[optB88-vdW//rev-vdW-DF2] SiH2I adsorbed on an IrSi(011) slab (axes b < a < c), Si-terminated and precovered with 8.9 Cl per nm², in-plane cell area 1.57 nm² (remark: the same calculation in rev-vdW-DF2 missed its lab check on clean surfaces): formation energy w.r.t. SiH4(g) + HI(g) + H2(g) = -2.01 eV
[r²SCAN+rVV10] (01-12) InF3 surface, ligand transfer F* + HBr → Br* + HF, which hands Br to a top In atom (originally bonded to 6 F), surface area of 1.17 nm² per cell: Br-In separation at the saddle point (bond formed in the reaction) = 2.96 Å, H-F separation at the saddle point (bond formed in the reaction) = 1.67 Å, r(H-Br) at the TS, bond broken = 1.46 Å, F-In interatomic distance at the saddle point, shorter of two bonds the reaction breaks = 2.08 Å, F-In distance at the transition state, a bond that the reaction breaks, longer of two = 2.40 Å, lower bound on the magnitude of the transition-state imaginary frequency = 82 1/cm